Simulation summary

According to BLYP, Hf1 O9 Pb3 Ti2 [Cmmm] (at 8 GPa) has a calculated smallest direct gap of 2.245 eV.

According to r²SCAN, tetragonal barium peroxide (under biaxial strain of -1.6% in the (100) plane) has a calculated smallest direct gap of 2.592 eV.